Calculated properties

reaction Rh(CH2CHCHCH2)(Cp)* → Rh(cyclo[CCHCHCHCH])(CH2CHCHCH2)* + H* on Rh(111) precovered with 7.6 CO per nm², surface cell area 1.57 nm² by rev-vdW-DF2 (remark: this method missed its lab check on clean surfaces' barriers; an adsorbate's ring lies on the surface, and has nearly left its metal; the barrier may be too low, as DFT didn't follow the whole path) -> transition-state energy relative to the adsorbed reactant 0.76 eV
reaction (CH3)2NNH2* → N(CH3)2* + NH2* on Ru(0001) precovered with 1.9 (MeCp) per nm², surface cell area 1.59 nm² by optB88-vdW//rev-vdW-DF2 (remark: the same calculation in rev-vdW-DF2 missed its lab check on clean surfaces' barriers) -> transition-state energy relative to the adsorbed reactant 0.28 eV